Calculated properties

When FeCrAs (space group P-62m) is calculated with DFT (r2SCAN), the nearest neighbours (Fe–As) is 2.42 Å and the nearest neighbours (Cr–As) is 2.58 Å. We ran DFT (r2SCAN) on Na2Lu2B2TeO10 (space group P21/c) and found that its electron effective mass is 0.69 electron masses.